Q: What does DFT (r2SCAN) give for the neutral Ta vacancy (V_Ta) (site 1 of 3) in Nb7Ta5 in Cmmm, no. 65 (24-atom cell, Nb-rich growth conditions)?
A: The formation energy is 3.08 eV.

Q: What does DFT (r2SCAN) give for neutral antisite Li on the Al sublattice (Li_Al) (site 1 of 2) in montebrasite (AlHLiO5P) (relative to the pure elements, supercell of 36 atoms)?
A: The formation energy is 8.42 eV.

Task: estimate the BEEF-vdW result for the neutral S vacancy (V_S) (site 1 of 5) in MgS5SeZn5 in P3m1, no. 156 (relative to the pure elements, supercell of 36 atoms) (remark: doubtful: it includes the strain energy of another functional's geometry).
Answer: formation energy 3.39 eV

Task: estimate the OFR2 result for a neutral interstitial H atom (H_i) in Ba3Hf2MnO9 in P-3m1, no. 164 (relative to the pure elements, supercell of 30 atoms) (remark: doubtful: it includes the strain energy of another functional's geometry).
Answer: formation energy 0.80 eV

Task: estimate the DFT (r2SCAN) result for a neutral interstitial O atom (O_i) in Al2B3Ga3P8 in P222, no. 16 (relative to the pure elements, supercell of 32 atoms).
Answer: formation energy -2.04 eV

Q: What does hybrid DFT (HSE06) give for neutral antisite Cu on the As sublattice (Cu_As) in AsCaCu in I4_1md, no. 109 (relative to the pure elements, supercell of 30 atoms) (remark: doubtful: it includes the strain energy of another functional's geometry)?
A: The formation energy is 3.03 eV.

Task: estimate the DFT (r2SCAN) result for a neutral Zr self-interstitial (Zr_i) in Cu2Ga3Zr2 in P2_1/m, no. 11 (relative to the pure elements, supercell of 28 atoms).
Answer: formation energy 3.11 eV

Q: What does r2SCAN+rVV10 give for the neutral Zn vacancy (V_Zn) (site 2 of 5) in Cd5S8Se2Zn5 in Cm, no. 8 (relative to the pure elements, supercell of 40 atoms) (remark: doubtful: it includes the strain energy of another functional's geometry)?
A: The formation energy is 4.52 eV.

Q: What does PET-OMat-S+D3(BJ) (machine-learned potential) give for the neutral W vacancy (V_W) (next to 3 S and 3 Se) in Mo3S6Se4W2 in Cm, no. 8 (relative to the pure elements, supercell of 30 atoms)?
A: The formation energy is 5.24 eV.

Task: estimate the r2SCAN+SOC result for the neutral Ga vacancy (V_Ga) in GaLa3Zn2 in Cmmm, no. 65 (relative to the pure elements, supercell of 24 atoms) (remark: doubtful: it includes the strain energy of another functional's geometry).
Answer: formation energy 1.48 eV

Q: What does SevenNet-l3i5 (machine-learned potential) give for neutral antisite Ni on the Al sublattice (Ni_Al) in AlNiRu2Ti2 in P3m1, no. 156 (relative to the pure elements, supercell of 36 atoms)?
A: The formation energy is 1.43 eV.

Q: What does MACE-MPA-0+D3(BJ) (machine-learned potential) give for a neutral Nb-on-Ga antisite in Nb2Co2GaBi in I-42d (24-atom cell, from the pure elements)?
A: The formation energy is 2.24 eV.